At the r2SCAN level, Ca2Ir3Sn in R-3m shows a states at the Fermi level of 0.70 per eV per atom.
At the r²SCAN shifted to the HSE06 gap level, EuZrF7 in P21 shows a refractive index at long wavelengths of 1.44, an electronic permittivity of 2.06, a refractive index at 589 nm of 1.44, a birefringence at long wavelengths of 0.016, a birefringence at 589 nm of 0.018 and a Abbe number of 98.